[r2SCAN] GaInSc₃N₅ (Imm2), (010) facet, 4.5-Å-thick slab: ionization energy = 4.2 eV